With SevenNet-0 (machine-learned potential), we obtain for cubic SrRu₂NbO₆ (space group #225) a wavenumber of the lowest-lying optical phonon at the Brillouin zone centre (negative if imaginary) of -382.2 cm-1.

With PBE, we obtain for cubic HfTa₂ (space group #227) a wavenumber of the lowest-lying optical phonon at the Brillouin zone centre (negative if imaginary) of -28.30 cm-1.